Simulation summary

When a self-supporting film (orientation (111), thickness 1.84 nm) of aluminium in Fm-3m (8 atomic layers, 300 K, current along [10-1]) is calculated with RPBE on rescaled r2SCAN geometries (remark: not checked against measurements), the width-normalized ballistic conductance at ΔE_F = -0.2 eV is 28.8 G₀/nm, the width-normalized ballistic conductance at ΔE_F = -0.1 eV is 29.2 G₀/nm, the width-normalized ballistic conductance at ΔE_F = +0.1 eV is 28.6 G₀/nm and the width-normalized ballistic conductance at ΔE_F = +0.2 eV is 28.3 G₀/nm.
We ran harmonic transition-state theory on r2SCAN+rVV10//rev-vdW-DF2 on the reaction CH3NC(CH3)NC* + O* → CH2NC(CH3)NC* + OH* on Ru(10-15) (remark: the same calculation in rev-vdW-DF2 missed its lab check on barriers) and found that its 200 °C forward rate constant per site at unit coverages, log10(k/s⁻¹) is -1.9, its 300 °C forward rate constant per site at unit coverages, log10(k/s⁻¹) is 0.7, its 400 °C forward rate constant per site at unit coverages, log10(k/s⁻¹) is 2.5 and its log10 of the reverse rate constant in s⁻¹ at 300 °C, per site at unit coverages is 0.0.
We ran transition-state theory on rev-vdW-DF2//r2SCAN+rVV10 on tricarbonyl(trimethylenemethane)ruthenium adsorbed on a full inhibitor layer of (dimethylamino)trimethylsilane (bound by SiMe3(NMe2) + H* → SiC3H9* + C2H7N; 3.0 per nm²), less one molecule per cell, on m-ZrO2(-111) hydroxylated with 4.5 bridging OH nm⁻² (1.33 nm² cell, gas at 10 Pa) (remark: not checked against measurements; with estimated vibrations) and found that its log10 of the equilibrium fractional coverage by the intact molecule at 250 °C, ignoring reactions is -7.0.
When W on In's site next to a vacancy of In in InGaZnO4 in P2/m (Ga and Zn ordered in rows, charge +2, spin 1, on the In site with 6 O at a mean 2.19 Å and the In site with 6 O at a mean 2.19 Å, about C2 symmetry, nucleus: O with 2 Ga at 1.90 Å and 1 Zn at 1.99 Å, 2.85 Å from the atom with the most spin, mean of 2 alike) is calculated with r2SCAN on HSE06 geometries (remark: in a test radical the isotropic part was over 25% off the all-electron value), the isotropic ¹⁷O hyperfine constant A_iso is -4.24 MHz and the ¹⁷O axial hyperfine parameter b with A∥ = a + 2b is -4.66 MHz.
We ran PBE0-D3(BJ) on the gas-phase reaction AlCl2(NHtBu) → AlCl2(NH2) + Me2C=CH2 (remark: not checked against measurements) and found that its reaction enthalpy change, ΔH_rxn (298 K) is 65.2 kJ/mol and its ΔrS(298 K, 1 bar) is 181 J/(mol K).
When Pca2₁ ZrO2 with 6.25% In on cation sites, compensated by vacancies on 1.56% of O sites ((111) film at -2% biaxial strain, one quasi-random Zr30In2O63 cell) is calculated with r2SCAN+rVV10, the ρ is 6.186 g/cm^3 and the effective polar optical phonon frequency is 312 1/cm.
When the etch step HF(g) → F (on 1 Ti) + H (on 1 O) (HF splitting its H-F bond, starting over Ti and O) on hydroxylated anatase TiO2(001), with 4.7 terminal OH per nm² (1.28 nm² cell) is calculated with rev-vdW-DF2//r2SCAN+rVV10 (remark: not checked against measurements; other bonds change too), the relative energy of the most energetically favourable product found for the same dissociation (separated reactants taken as zero, bonding possibly unlike that in the equation) is -0.58 eV.
When adsorbed [Al(N(CH3)2)2(acac)] on the aluminum/iridium-terminated (110) surface of IrAl (acac: acetylacetonate) is calculated with rev-vdW-DF2, the adsorption-induced change in zero-point energy is 0.05 eV, the net adsorbate charge (Bader partitioning of the electron density) is -1.07 e, the Δφ on adsorption at 1.79 nm² per adsorbate is -0.85 eV and the harmonic ν_max of the adsorbate is 3027 1/cm.